Simulation summary

When cubic PbTiO3 (Pm-3m) (started as Pm-3m) is calculated with HSE06, the computed band gap is 2.8 eV.
When Nb3Cu (Pm-3m) is calculated with MS2, the computed band gap is 0.0 eV.
When Ba2LaTaO6 (Fm-3m) is calculated with HSE06, the computed band gap is 5.0 eV.
We ran PBE on PbZn3S4 (R3m) (on the lattice of PbCd3S4) and found that its computed band gap is 1.0 eV.
We ran PBE on wurtzite MgO (P63mc) and found that its computed band gap is 3.5 eV. In experiments on MgO (phase not stated), the band gap is 7.8 eV (bulk value, approximate).
When TiB (Pnma) is calculated with PW91, the computed band gap is 0.0 eV. Measurements on it find a band gap of 0 eV (a metal, no gap).
When Li2NiMn3O8 (R-3m) (+1% biaxial strain in the (0001) plane, other dimensions held) is calculated with r2SCAN (remark: not the ground state), the computed band gap is 0.8 eV.
When AgTe2Se (I4/mmm) is calculated with PBEsol, the computed band gap is 0.0 eV.